DFT results

crystal & symmetry & theory & result \\
\hline
In$_{5}$P$_{2}$As$_{2}$Sb & R3m & PET-OMAD-S (machine-learned potential) & E$_{form}$ -0.15 eV atom⁻¹ \\
HfZrTaSe$_{6}$ & P3m1 & MN12-SX & density of states within about 0.2 eV of the Fermi energy 0.243 states/eV per atom \\